* hexagonal FeGa₂Al₆ (space group No. 189): r2SCAN meta-GGA highest magnetic moment on any atom 0.93 Bohr magnetons, magnetization 0.00 T, magnitude of the spin polarization at the Fermi level 0.00 %, E(lowest non-FM order) − E(FM) -18 meV per magnetic atom
* Sr2SnO4 (space group Pbam): r2SCAN meta-GGA D_calc 5.73 g cm⁻³, ΔE vs. competing phases 36 meV/atom, energy of cohesion 5.21 eV/atom